Compound & System & Functional & Remark & Gallium-71 quadrupolar coupling C_Q [MHz] & EFG tensor asymmetry \\
\hline
amorphous InGaZnO$_{4}$ & Ga atom (bonded to 4 O; 3.35 Å from the defect) at an O vacancy (charge +2; the missing O was bonded to 1 Ga and 2 Zn; nearest metals Zn at 2.3 Å, Zn at 3.0 Å, Ga at 3.4 Å, Zn at 3.5 Å and Ga at 3.6 Å) & DFT-r2SCAN & such values missed their lab check; a learned potential made the glass; includes a lasting rearrangement of the glass & 8.4 & 0.88 \\